Ni4SnGe3 [Imm2]
functional: r2SCAN meta-GGA
heat of formation: -0.22 eV/atom

Sr3Pt4Cd7 [Immm]
functional: r2SCAN meta-GGA
heat of formation: -0.56 eV/atom

yttrium chromate(VI) [Fddd]
functional: r2SCAN+U
heat of formation: -2.40 eV/atom

K2MgSnTe4 [I-42m]
functional: r2SCAN+rVV10
heat of formation: -0.91 eV/atom